- Ga₂Fe₅Si [I4/mmm], +0.75% equibiaxial strain in (001): DFT-PBEsol density of states N(E) averaged over approximately EF ± 0.2 eV 0.735 states/eV per atom, degree of spin polarisation around EF 50.32 %, max. atomic spin moment ms 2.137 Bohr magnetons, magnetocrystalline anisotropy energy (positive for an easy axis) 0.040 meV per atom, K_MCA (> 0 for an easy axis) 0.580 MJ/m³, local orbital moment on the most magnetic species 0.002 Bohr magnetons
- Pt₃Cr [I4/mmm], treated as non-magnetic: DFT-PBEsol a-axis length 3.816 Å, lattice constant c 15.48 Å, D_calc 18.78 g/cm^3, avg. NN distance rNN 2.681 Å
- MoNiMn₂O₆ [R3], at 4 GPa: DFT-r2SCAN (remark: doubtful) V/N 10.1 Å^3/atom
- VInBaF₆ [P312]: DFT-HSE06 net magnetization 0.22 μB per atom